DFT results

- tetragonal Rh$_2$PdIn$_4$ [No. 139]: DFT-r2SCAN volume-specific absorption cross-section σ$_{abs}$/V of a small sphere in H₂O (400–700 nm) 23 μm²/μm³, volume-specific absorption cross-section σ$_{abs}$/V of a small sphere in H₂O (700–1350 nm) 8.2 μm²/μm³